Calculated properties

W$_{12}$RuMg$_{11}$O$_{48}$ (space group C2) | r²SCANh | magnetic moment 0.00 μB per atom
Ti$_{2}$O$_{3}$ (titanium sesquioxide) (space group C2/c), (10$\bar{1}$) slab, on: cation | r²SCAN+U | ΔE$_{ads}$(CO) at a metal/metalloid cation site -0.81 eV | ΔE$_{ads}$(H$_{2}$O) at a metal/metalloid cation site -1.10 eV | relative energy of adsorption ΔE$_{ad}$(CO) − ΔE$_{ad}$(H$_{2}$O) at a surface metal or metalloid ion 0.28 eV
Hg8Cd7PdO16 (space group P21/c), no spin | HSE06 | atomic volume 16.5 Å3/atom
TiSi15C16 (space group I-43m) | r²SCAN | magnetic moment 0.00 μB per atom
Zn$_{8}$B$_{12}$O$_{25}$ (space group Cm) | r²SCAN+rVV10 | bulk modulus K 155 GPa
WV$_{2}$Ti (space group Fm$\bar{3}$m), face: (1 0 0) | r²SCAN | Wulff-averaged surface energy 2.56 J m-2 | ECS flatness 1 | elongation of the equilibrium morphology 1 | sphericity of the Wulff shape 0.98 | E$_{form}$ (5 nm NP) 0.270 eV atom⁻¹ | area fraction of {100} facets in the Wulff shape 5 %
Zn$_{14}$Mg$_{9}$Cu$_{2}$Te$_{24}$ (space group Pm) | r²SCAN | calculated band-gap energy 1.53 eV
Rh$_{2}$ZrMg (space group P6$_{3}$/mmc), (10$\bar{1}$1) slab | r²SCAN | surface energy γ 1.59 J m-2
AgGeBr$_{3}$·H$_{2}$O (space group Cc) | HSE06 | formation energy from the elements -0.71 eV atom⁻¹
Cu2SiSe3 (space group Cmc21), gap: HSE06, wavelength: 589, thickness: 500 | r²SCAN+rVV10 with independent particles and HSE06's gap | polarization-dependent absorption edge shift 0.09 eV | α(589 nm) 4.74 per μm | maximum theoretical power conversion efficiency (PCE) of a solar absorber layer 500 nm thick 24.8 % | electronic contribution to the relative permittivity at the independent-particle level 8.54
HfB$_{4}$O$_{8}$ (space group C2/c) | r²SCAN | crystal density 5.53 g/cc | energy relative to the most stable decomposition products 51 meV atom⁻¹ | cohesive energy 6.94 eV atom⁻¹
Nb$_{2}$Se$_{3}$S$_{3}$ (space group P$\bar{1}$) | HSE06 | calculated band-gap energy 0.72 eV